| crystal | space group | functional | remark | heat of formation [eV/atom] |
|---|---|---|---|---|
| HfZrCoNi | Amm2 | HSE06 | doubtful: it includes the strain energy of another functional's geometry | -0.27 |
| YZn3N3 | P63/mmc | r²SCAN | - | -0.63 |
| Hg$_{2}$ZnMg$_{3}$Sr$_{3}$Ba$_{3}$N$_{3}$ | Pmmm | r²SCAN | - | -0.46 |
| PbCdBaSrTe$_{4}$ | P$\bar{1}$ | r²SCAN | - | -1.19 |
| W$_{4}$Ti | I4/m | LDA | doubtful: it includes the strain energy of another functional's geometry | -0.09 |
| Ag$_{3}$Li$_{2}$Lu | P$\bar{3}$m1 | r2SCAN+D3(BJ)+SOC | doubtful: it includes the strain energy of another functional's geometry | -0.16 |
| VMoSi4 | Cmme | LDA | - | -0.50 |
| InNbO4 | I41/a | r²SCAN | - | -2.49 |
| Zr$_{4}$I$_{8}$Br$_{3}$Cl | Cm | rev-vdW-DF2 | - | -1.44 |
| CsRbBr2F2 | Cmcm | r2SCAN+D4 | - | -2.06 |
| Zn$_{4}$SiGe$_{3}$O$_{12}$ | Cm | MACE-MPA-0 (machine-learned potential) | doubtful: it relaxed to a cell whose proportions differ from the given one's by over 8% | -1.87 |
| Sr5Nb4O15 | P-3m1 | r²SCAN | - | -3.25 |
| TlInF3 | C2/m | r²SCAN | - | -2.29 |
| LaAuAs | P63/mmc | HSE06 | doubtful: it includes the strain energy of another functional's geometry | -1.10 |
| Al$_{8}$Ru$_{3}$Co$_{3}$Pt$_{2}$ | I4/mmm | r²SCAN | - | -0.78 |
| Cu$_{8}$Pt$_{2}$Rh | C2/m | PBEsol | - | -0.04 |
| Cu$_{6}$PtPdCd$_{4}$ | R$\bar{3}$m | BEEF-vdW | doubtful: it includes the strain energy of another functional's geometry | -0.10 |
| Ga$_{2}$Mg$_{4}$Sr | Cmmm | PBEsol | - | -0.24 |
| AgScSrTe$_{2}$Se | Cmc2$_{1}$ | PBEsol | - | -1.19 |
| Zn2STe | R3m | PET-OMat-S (machine-learned potential) | - | -0.57 |
| MoV$_{2}$ | I4/mmm | LDA | doubtful: it includes the strain energy of another functional's geometry | -0.09 |
| CsRbHg2 | P-1 | PBEsol | - | -0.21 |
| Rh$_{3}$Ru$_{2}$OsBa$_{3}$P$_{6}$ | F222 | r2SCAN+SOC | - | -1.09 |
| ZnMgSiGeO$_{6}$ | Cm | WC | doubtful: it includes the strain energy of another functional's geometry | -2.06 |